Calculated properties

Task: estimate the LDA result for cubic CdCoNiPb [F-43m, cubic] (keeping the CdRhNiPb lattice).
Answer: DOS within ~0.2 eV of EF 0.870 states/eV per atom, avg. Fermi velocity vF 3.300 10⁵ m/s, spin polarization P close to the Fermi level -31.07 % and max. atomic spin moment ms 0.807 Bohr magnetons

Q: What does HSE06 give for ε-ditungsten carbide?
A: The DOS within ~0.2 eV of EF is 0.465 states/eV per atom.

Q: What does HSE06 give for NbPt [P4/mmm]?
A: The DOS within ~0.2 eV of EF is 0.450 states/eV per atom and the avg. Fermi velocity vF is 7.314 10⁵ m/s.

Task: estimate the N12 result for Zn3GeN [Pm-3m].
Answer: DOS within ~0.2 eV of EF 0.432 states/eV per atom

Q: What does BLYP give for IrGe [P4/nmm] (on the lattice of NiGe)?
A: The DOS within ~0.2 eV of EF is 0.760 states/eV per atom and the avg. Fermi velocity vF is 4.144 10⁵ m/s.

Q: What does PBEsol give for orthorhombic CuGeTe [Pmn2_1, orthorhombic] (keeping the PdGeTe lattice)?
A: The DOS within ~0.2 eV of EF is 0.492 states/eV per atom, the intraband plasma frequency ωp (isotropic average) is 5.022 eV and the (ρλ)_avg over directions is 12.96 10⁻¹⁶ Ω m².

Task: estimate the rMS-RPBEl result for tetragonal TiCoPdGa [I-4m2, tetragonal] (pressurized to 4 GPa).
Answer: DOS within ~0.2 eV of EF 0.291 states/eV per atom and avg. Fermi velocity vF 2.433 10⁵ m/s

Task: estimate the PBEsol result for LaYGaAl [Amm2].
Answer: DOS within ~0.2 eV of EF 0.899 states/eV per atom, avg. Fermi velocity vF 2.299 10⁵ m/s, VRH shear modulus G 27.71 GPa, Hill-averaged Young's modulus 71.45 GPa, intraband plasma frequency ωp (isotropic average) 2.385 eV and (ρλ)_avg over directions 24.87 10⁻¹⁶ Ω m²

Q: What does mBEEF give for orthorhombic TaCoNiCu [Pmmm, orthorhombic] (keeping the TaRuNiCu lattice)?
A: The DOS within ~0.2 eV of EF is 1.131 states/eV per atom, the avg. Fermi velocity vF is 1.989 10⁵ m/s, the spin polarization P close to the Fermi level is 45.68 % and the max. atomic spin moment ms is 0.642 Bohr magnetons.

Q: What does LDA (VWN) give for tetragonal Fe3Co4Ge [P4/mmm, tetragonal] (pressurized to 2 GPa)?
A: The DOS within ~0.2 eV of EF is 0.919 states/eV per atom, the spin polarization P close to the Fermi level is -58.32 % and the max. atomic spin moment ms is 2.760 Bohr magnetons.

Task: estimate the r2SCAN result for orthorhombic Sc2TiN2 [Immm, orthorhombic] (keeping the Sc2ZrN2 lattice).
Answer: DOS within ~0.2 eV of EF 0.612 states/eV per atom, intraband plasma frequency ωp (isotropic average) 3.691 eV and (ρλ)_avg over directions 13.49 10⁻¹⁶ Ω m²

Task: estimate the AM05 result for orthorhombic PdAu5 [Cmmm, orthorhombic].
Answer: DOS within ~0.2 eV of EF 0.307 states/eV per atom

Task: estimate the HSE12 result for cubic Ag3Cd [Pm-3m, cubic] (remark: doubtful: the k-mesh, or the interpolation on it, may be too coarse).
Answer: DOS within ~0.2 eV of EF 0.266 states/eV per atom and avg. Fermi velocity vF 13.23 10⁵ m/s

Task: estimate the PBEsol result for cubic ZrPdAuSn [F-43m, cubic] (keeping the ZrPdCuSn lattice).
Answer: DOS within ~0.2 eV of EF 0.352 states/eV per atom

Task: estimate the HSE06 result for tetragonal Ti2WRh3 [P4/mmm, tetragonal].
Answer: DOS within ~0.2 eV of EF 0.515 states/eV per atom

Task: estimate the HSE06 result for trigonal Sn2Ge3C [P3m1, trigonal] (+2.4% equibiaxial strain in (10-10), other strain components zero).
Answer: DOS within ~0.2 eV of EF 0.101 states/eV per atom, energy relative to the unstrained structure 14.40 meV atom⁻¹ and mean biaxial stress (tension positive) 4.015 GPa

Task: estimate the BEEF-vdW result for hexagonal TiAuAl [P-6m2, hexagonal].
Answer: DOS within ~0.2 eV of EF 0.844 states/eV per atom, avg. Fermi velocity vF 2.917 10⁵ m/s and ΔE relative to F-43m -83.48 meV atom⁻¹

Task: estimate the HSE12s result for orthorhombic Ba2PtAu [Amm2, orthorhombic] (pressurized to 6 GPa).
Answer: DOS within ~0.2 eV of EF 0.526 states/eV per atom and avg. Fermi velocity vF 5.299 10⁵ m/s

Q: What does HSE06 give for CuPO2 [I-42d] (remark: doubtful: it relaxed to a cell whose proportions differ from the given one's by over 8%)?
A: The DOS within ~0.2 eV of EF is 0.222 states/eV per atom.

Task: estimate the rev-vdW-DF2 result for triclinic ZrTaW8 [P-1, triclinic].
Answer: DOS within ~0.2 eV of EF 0.458 states/eV per atom

Task: estimate the PBEsol result for tetragonal CuGaSnTe4 [I-4, tetragonal] (keeping the CuAlSnTe4 lattice).
Answer: DOS within ~0.2 eV of EF 0.085 states/eV per atom

Q: What does LDA (VWN) give for RuNiPt2 [Fm-3m] (on the lattice of RuNiAl2)?
A: The DOS within ~0.2 eV of EF is 1.382 states/eV per atom, the avg. Fermi velocity vF is 2.728 10⁵ m/s, the spin polarization P close to the Fermi level is -11.79 % and the max. atomic spin moment ms is 0.785 Bohr magnetons.

Task: estimate the r2SCAN result for hexagonal Ta3Nb2N5 [P-6m2, hexagonal].
Answer: DOS within ~0.2 eV of EF 0.040 states/eV per atom

Q: What does r2SCAN+SOC give for tetragonal InSn2 [I4/mmm, tetragonal]?
A: The DOS within ~0.2 eV of EF is 0.463 states/eV per atom and the avg. Fermi velocity vF is 11.50 10⁵ m/s.